Calculated properties

orthorhombic SnRb2Br4 (#65) by r2SCAN+rVV10 => zz component of the Rb electric-field-gradient tensor in its principal axis system -3.23 ×10²¹ V/m², rubidium electric field gradient (EFG) asymmetry parameter 0.02, absolute value of eQV_zz/h at the rubidium nucleus 10.4 MHz, max. NQR freq. (Rb) 5.21 MHz, zz component of the Sn electric-field-gradient tensor in its principal axis system 2.73 ×10²¹ V/m², tin electric field gradient (EFG) asymmetry parameter 0.88